formula & space group & case & functional & remark & result \\
\hline
WSeS & C2/m & C2/m order with 55% unlike pairs & HSE06+D3 & - & ρ$_{calc}$ 8.534 g/cm3; average nearest-neighbor distance 2.429 Å; lattice parameter along the a axis 26.37 Å; unit-cell parameter b 3.205 Å; unit-cell edge length c 5.541 Å; conventional unit-cell parameter β 101.4 degrees \\
trigonal Hf$_{3}$FeCo$_{2}$ & P$\bar{3}$m1, trigonal & - & PBEsol & - & E$_{form}$ -0.4 eV/atom \\
hexagonal NaNbS$_{2}$ & P$\bar{6}$m2, hexagonal & - & r²SCAN & - & G$_{H}$ 47.99 GPa; VRH Young's modulus 120.6 GPa; C$_{11}$ 173.5 GPa; C$_{12}$ 52.77 GPa; C$_{13}$ 34.17 GPa \\
cubic TiGe & P2$_{1}$3, cubic & - & PBEsol & - & V/N 16 Å3/atom \\
Ti2W2Co2NiPt & Cmmm & +1% biaxial strain in the (001) plane & r²SCAN & - & largest Pt–ligand distance in the first coordination shell 2.799 Å; (001) out-of-plane strain -1.344 % \\
rhombohedral La$_{2}$GeCl$_{2}$ & R$\bar{3}$m, rhombohedral & biaxially strained by +2.4% in the (0001) plane & PET-MAD-S 1.6+D3(BJ) (machine-learned potential) & - & energy difference ΔE with respect to the unstrained lattice 7.985 meV atom⁻¹; half-trace of the in-plane stress tensor (compression negative) 1.788 GPa \\
Y2MnPt9 & I4/mmm & - & r²SCAN & not the ground state & V/N 17 Å3/atom \\
PbSbSe2I & C2/m & - & HSE06 & - & computed E$_{gap}$ 1.3 eV \\
TiO2 & P6222 & started as P3221 & Buckingham (force field) & - & ΔE relative to P63/mmc 13.80 meV atom⁻¹ \\
SrHOI & C2/m & on the lattice of SrHOBr & HSE06 & - & computed E$_{gap}$ 5.4 eV \\
monoclinic Hf$_{2}$Zr$_{3}$Se$_{4}$Te$_{6}$ & Cm, monoclinic & -4.5% [100] uniaxial strain & r2SCAN+D3(BJ) & - & computed E$_{gap}$ 0.0 eV \\
rhombohedral Mg$_{4}$Pt$_{2}$Ag & R$\bar{3}$m, rhombohedral & biaxially strained by -2.4% in the (0001) plane & PET-OMat-S (machine-learned potential) & - & V/N 18 Å3/atom \\
Ni2In-type Mn2Sn & P63/mmc & spins alternating (11-20) planes & r2SCAN-L & - & density of states within about 0.4 eV of the Fermi energy 0.865 states/eV per atom; largest local spin magnetic moment μ$_{spin}$ 3.171 Bohr magnetons \\
cubic Pb$_{2}$AlNbO$_{6}$ & Fm$\bar{3}$m, cubic & [110] axis strained by +2.4%, remaining dimensions unchanged & vdW-DF3-opt1 & - & computed minimum direct band gap 2.470 eV \\
InAu2SnBi & C2/m & - & PBEsol & - & density of states within about 0.2 eV of the Fermi energy 0.392 states/eV per atom \\
orthorhombic Ag$_{2}$ScSbSe$_{4}$ & Cmme, orthorhombic & - & PET-MAD-S 1.6 (machine-learned potential) & - & E$_{form}$ -0.7 eV/atom \\